- e + SiH3Br → Br + SiH3+ + 2e (dissociative ionization, gas phase): r²SCAN-D4//ωB97X-D3(BJ) (remark: not checked against measurements) thermochemical threshold energy at 0 K 12.18 eV
- a vacancy of Ge in free-standing monolayer GeS (puckered): r²SCAN+rVV10 (remark: one charge is never the lowest in HSE06 (negative U); such values missed their lab check) transition level above valence band (0/-1) 1.25 eV, transition level below conduction band (0/-1) 0.73 eV, transition level relative to the vacuum level (0/-1) -4.09 eV, transition level above valence band (-1/-2) 1.43 eV, transition level below conduction band (-1/-2) 0.55 eV, transition level relative to the vacuum level (-1/-2) -3.91 eV
- a-SiCN:H (39 at.% H, Si36N22C28H54), one CO molecule, most favorable site in one cell, center to nearest glass atom 2.96 Å before insertion, shortest contact after insertion 2.66 Å for C–H: PBE0-D3(BJ) on r²SCAN+rVV10 geometries (remark: not checked against measurements; the glass is a bond-switching model; for the intact gas, which may also react with the glass) solution energy (from the free gas, negative if bound) -0.39 eV
- the gas-phase ion-pair formation e⁻ + AlMe2(SMe) → AlMe2⁺ + SMe⁻ + e⁻: r²SCAN-D4//ωB97X-D3(BJ) (remark: not checked against measurements) thermochemical threshold energy at 0 K 8.34 eV
- amorphous In-Ga-Zn-O (In:Ga:Zn = 2:1:2), O atom (bonded to 1 Ga and 3 Zn; 2.95 Å from the defect) at an O vacancy holding one H (charge +1; as H on metal; the missing O was bonded to 1 In, 1 Ga and 2 Zn; nearest metals Zn at 2.0 Å, Zn at 2.0 Å, Ga at 2.2 Å, In at 2.9 Å and Zn at 3.1 Å): r²SCAN (remark: such values missed their lab check; a learned potential made the glass; includes a lasting rearrangement of the glass) quadrupole coupling C_Q of ¹⁷O -2.37 MHz, field-gradient asymmetry η 0.69
- SiO2/Si(001) interface (model 3), Si dangling bond (backed by three Si, a centre of the Pb family) with N in place of the Si near the interface, located in Si, interface 1 at a distance of 0.9 Å: HSE (remark: one site in one model; not checked against measurements) passivation reaction energy (negative if exothermic) exchanging atoms with N2 molecules and Si (Fermi level at mid-gap of Si) -1.82 eV
- L12 ScRh3, single-crystalline, (111) top surface, I ∥ [10-1], specularity parameter p = 0 at all surfaces: r²SCAN + a Boltzmann size-effect model (remark: not checked against measurements; its bulk resistivity comes from a calculation that missed its lab check) square-wire resistivity at 295 K (5 nm wide) 29.2 μΩ cm, square-wire resistivity at 295 K (10 nm wide) 21.7 μΩ cm, square-wire resistivity at 295 K (20 nm wide) 17.8 μΩ cm
- bare Co(0001), ordered monolayer of the sulfonic acid C12H26O3S (R-SO3H → RSO3* + ½ H2, R = dodecyl): rev-vdW-DF2 (remark: this kind of calculation missed its lab check) packing density with the lowest energy per molecule (out of 3.17, 3.81 and 4.76) 4.76 molecules/nm²
- the reaction 3 IrCp(CO)2(g) + 5/2 Si2H6(g) → Ir3Si5(s) + 3 CpH(g) + 6 CO(g) + 6 H2(g): ωB97M(2) with measured sublimation enthalpies and rev-vdW-DF2's formation energy of the solid (remark: the same calculation in ωB97M-V missed its lab check) reaction enthalpy at 298 K -1.55 eV
- gaseous Mo(EtCp)(CO)2, name: dicarbonyl(ethylcyclopentadienyl)molybdenum: binary-encounter-Bethe (BEB) theory on Hartree-Fock orbitals with an ωB97M-V threshold (remark: not checked against measurements; its ionization threshold is unsure; Hartree-Fock's electronic state may differ from DFT's) peak total electron-impact ionization cross section 26.1 Å², electron energy at the peak of the ionization cross section 78 eV
- clean (110) facet of Mo, tricarbonyl(1,3-cyclohexadiene)ruthenium adsorbed, in-plane cell area 1.12 nm²: transition-state theory on rev-vdW-DF2//r²SCAN+rVV10 (remark: this method missed its lab check on desorption) Arrhenius activation energy of molecular desorption (250 °C) 5.12 eV, log10 of the rate constant of molecular desorption in s⁻¹ (150 °C) -39.6, log10 of the rate constant of molecular desorption in s⁻¹ (250 °C) -27.9, log10 of the rate constant of molecular desorption in s⁻¹ (350 °C) -20.0, log10 of the rate constant of molecular desorption in s⁻¹ (450 °C) -14.3
- the aqueous equilibrium [Ni(H2O)6]³⁺ ⇌ [Ni(OH)(H2O)5]²⁺ + H⁺: ωB97M-V/SMD//B3LYP-D4 with no outer waters and a literature proton hydration energy (remark: this method missed its lab check; the method's mean absolute error on like measurements is 4.1 log units; a ligand is largely a radical, so the oxidation state is only formal) pKa at 25 °C -19.6, standard Gibbs energy of reaction at 25 °C -111.8 kJ/mol
- amorphous HfO2 surface with an OH density of 6.7 nm⁻², reaction Hf(NMe2)4 → HfC8H24N4(H)* (in which the surface's O-H bond parts, with what it took from the surface in brackets; Hf(NMe2)4 = tetrakis(dimethylamido)hafnium) at a full inhibitor layer of trichloro(propyl)silane (bound by Si(nPr)Cl3 + H* → SiC3H7Cl2* + HCl; 2.5 per nm²), 1.19 nm² supercell, gas pressure 10 Pa: transition-state theory on optB88-vdW//r²SCAN+rVV10 (remark: not checked against measurements; one patch of a glass that a learned potential made; the product can fall back, so it assumes a further step that takes 1 s; with estimated vibrations) log10 of the net rate per site in s⁻¹, ignoring competing reactions (150 °C) -11.3, log10 of the net rate per site in s⁻¹, ignoring competing reactions (250 °C) -13.1, log10 of the net rate per site in s⁻¹, ignoring competing reactions (350 °C) -14.4
- amorphous InGaZnO4 quenched at 270 K/ps, O atom (bonded to 1 Ga and 2 Zn at 1.91 to 2.01 Å), quenched structure 6, no defects: r²SCAN (remark: such values missed their lab check; a learned potential made the glass; the sign means little, as η is near 1) quadrupole coupling C_Q of ¹⁷O -2.99 MHz, field-gradient asymmetry η 0.92
- cation-codoped polar orthorhombic ZrO2 containing Y (12.5% of cation sites) and Mo (6.25% of cation sites), no applied stress, random alloy modelled by one Zr26Y4Mo2O64 SQS, single-domain, axis convention: 1 the longest axis, 3 parallel to P on the fluorite-referenced branch: r²SCAN+rVV10 (remark: not checked against measurements) elastic constant C11 304 GPa, elastic constant C22 343 GPa, elastic constant C33 344 GPa, elastic constant C23 112 GPa, elastic constant C13 90 GPa, elastic constant C12 115 GPa
- H_i in a-In-Ga-O (In:Ga = 2:1), sample #1, 180 atoms: r²SCAN + transition-state theory (remark: a learned potential made the glass; the activation energy is too high, to judge by measurements) log10 of the defect's diffusivity in cm²/s (charge +1, at 100 °C) -19.5, log10 of the defect's diffusivity in cm²/s (charge +1, at 200 °C) -15.7, log10 of the defect's diffusivity in cm²/s (charge +1, at 300 °C) -13.1, log10 of the defect's diffusivity in cm²/s (charge +1, at 400 °C) -11.3